Computed values

compound & space group & system & functional & remark & result \\
\hline
gas-phase dissociative ionization e⁻ + Nb(O)HEt2 → Nb(O)HEt + C2H5⁺ + 2 e⁻ & - & - & CCSD(T)//ωB97X-D3(BJ) & not checked against measurements; some of this molecule's thresholds have a large triples correction & 0 K thermochemical threshold energy 10.99 eV \\
near-interface Si vacancy with added H at Si4O5N2 on Si(001) & - & in the silicon, 1.0 Å away from interface 1 & HSE & one site in one model; the defect moves or rebonds away from this site; this method missed its lab check & ε(0/-1) − E_VBM, Si 0.99 eV \\
the reaction Ru(hfac)2(CO)2* → Ru(CF3C(O)CC(CF3)O)(hfac)(CO)2* + H* on Ru(0001) precovered with 3.8 CO per nm² & - & 1.59 nm² cell, hfac: hexafluoroacetylacetonate & rev-vdW-DF2 & this method missed its lab check on clean surfaces' barriers; the barrier may be too high, as the path starts above the reactants' lowest state & E_TS − E_IS, with the adsorbed reactant as initial state 1.10 eV; coverage-induced shift of the transition-state energy from its clean-surface value, both relative to the gas phase 0.30 eV \\
amorphous InGaO_x (In/Ga = 1/5) & - & O atom (bonded to 3 Ga at 1.85 to 1.91 Å) (the lower in coupling of 2 such), defect-free, melt-quenched sample 5 & r2SCAN with semicore states & such values missed their lab check; a learned potential made the glass & electric quadrupole coupling constant C_Q of the O-17 nucleus 5.88 MHz \\
columbium carbide (NbC) & Fm-3m, #225 & vacancy-mediated migration of nickel, Nb-site substitutional–vacancy pair, vacancy also on the Nb site & PBEsol on r2SCAN geometries & the same calculation in r2SCAN missed its lab check; the ideal crystal is unstable in this method; a lower path may be missing & Q at fixed vacancy concentration 3.89 eV \\
dinickel silicide (Ni2Si) & Pnma, #62 & Br bound to the Ni vacancy, most stable inequivalent Ni site, Br with 9 Ni and 1 Si neighbours, one Si atom relocated from its own site to the Ni sublattice, energy includes forming the vacancy, Br reservoir Br2(g), removed Ni relative to elemental Ni & PBEsol on rescaled r2SCAN geometries & not checked against measurements & E_sol (no ZPE) 5.29 eV; heat of solution with the ZPE correction calculated in r2SCAN 5.31 eV \\
amorphous GaZnO_x (Ga/Zn = 5/1) & - & O atom (bonded to 4 Ga; 2.93 Å from the defect) at an O vacancy holding two H (charge +2; as one H on metal and a hydroxyl; the missing O was bonded to 3 Ga; nearest metals Ga at 1.9 Å, Ga at 2.0 Å, Ga at 2.1 Å, Zn at 3.0 Å and Ga at 3.1 Å) & r²SCAN & not checked against measurements; a learned potential made the glass; without the cell's charged background, about 0.2 eV higher per unit of positive charge; with the core hole its sign may differ & initial-state O 1s core-level binding energy shift relative to the O average in the defect-free film 0.34 eV; initial-state chemical shift of the O 1s XPS binding energy from the same atom's defect-free value 0.01 eV \\
missing Si atom close to the Si2N2O/Si(001) heterointerface & - & 3.5 Å into the Si from interface 2, at a site bonded to 4 Si & r²SCAN & one site in one model; includes a wider rearrangement of the stack; the carrier is trapped on other atoms nearby; the same calculation in HSE06 missed its lab check & ε(-1/-2) − E_VBM, Si 0.75 eV \\
zinc blende gallium monoarsenide & - & copper at the gallium position paired with tellurium at the arsenic position, charge -1, atom: As with 1 Cu at 2.34 Å and 3 Ga at 2.42 Å, 2.3 Å from the defect & r²SCAN & - & ground-state Bader charge of As -0.60 e; Δq_Bader(As) relative to the pristine bulk 0.07 e \\
Ti on In's site near the interface of amorphous HfO2 on amorphous In2O3 & - & 3.0 Å into the amorphous In2O3 from interface 1 & HSE & one site in one model; a metastable level; the glass itself may hold the carrier; involves a charge at which the stack's own anions bond to each other & defect level (+3/+2) above E_V of a-In2O3 1.94 eV \\
pristine Ta(110) & - & Zn atom (in C2H5Zn; bonded to C, and to 3 Ta of the surface) of reacted ZnEt2 (split into C2H5Zn (on Ta) and C2H5 (on Ta)), adsorbed at a surface density of 0.81 × 10¹⁴ per cm² & PBEsol ΔSCF on r2SCAN+rVV10 geometries & its lab check passed, but had no case like this; its calibration, in a metal, may not carry over; other products may be lower & Zn 2p3/2 binding energy (referenced to the Fermi level, calibrated to one measured line) 1021.13 eV \\
the aqueous cleavage of the Si-N bond of SiF3-N(CH3)2 (a cluster model of SiCN) by water & - & 3 further explicit waters, in pure water, associative path & r2SCAN-D4/SMD//B3LYP-D4 & this method missed its lab check; ωB97M-V's Si-N barriers are far below those from measured etch rates & effective activation Gibbs energy at 25 °C (maximum rise above the lowest preceding minimum, reactants included) 39.5 kJ/mol; log10 of the Eyring rate constant per bond (s⁻¹) in pure water at 25 °C 5.9 \\